DFT results

HSE06 hybrid DFT predicts that C on N's site next to a vacancy of B in h-BN (P63/mmc) (at the measured lattice, charge -1, spin 1/2, about C1 symmetry, nucleus: N with 3 B at 1.44 to 1.47 Å, 2.79 Å from the atom with the most spin) (remark: a lower, rearranged state exists) has a principal component of A(¹⁴N) with the smallest absolute value of -0.64 MHz, a ¹⁴N HFC principal value Aii (second largest in magnitude) of -1.06 MHz, a ¹⁴N HFC tensor principal value of greatest magnitude of 3.76 MHz and a core spin-polarisation contribution to the ¹⁴N Fermi contact term of -1.55 MHz.